Computed values

Calculations on the (11-20) facet of GeSiCSn [#156] (7.4 Å film) with DFT-PBE yield an ionization potential of 4.5 eV.
Calculations on Tl3AsSe3 [#160] with DFT-r2SCAN yield a lattice parameter a of 10.08 Å and a c-axis lattice parameter of 7.200 Å. Experiment gives it a = 9.87, c = 7.094 Å (single crystal).
With DFT-PBEsol, we obtain for the (11-20) facet of In2NP [#156] (5.7 Å film) an electron affinity χ of 4.6 eV.
With DFT (LDA), we obtain for the (11-20) facet of In2AlSb2As [#156] (4.4 Å film) (remark: doubtful: it includes the strain energy of another functional's geometry) an E_surf of 0.5 J/m².
With DFT-PBE, we obtain for the (100) facet of WGeSi [#107] (4.9 Å film) a N(E) within ~0.2 eV of EF of 0.475 states/eV per atom.
With DFT-PBEsol, we obtain for the (10-10) surface of Li6SbAs [R-3m] (3.9 Å film) a computed Eg^dir of 0.251 eV.
With r²SCAN+rVV10, we obtain for O_N (site 2 of 2) in beta-Si3N4 (1 in 16) (remark: doubtful) a cell spin magnetic moment of 0.107 Bohr magnetons and a largest on-site spin moment of 0.011 Bohr magnetons.
With DFT-PBEsol, we obtain for Al3InGa2As6 [#1] an E_f of -0.3 eV atom⁻¹.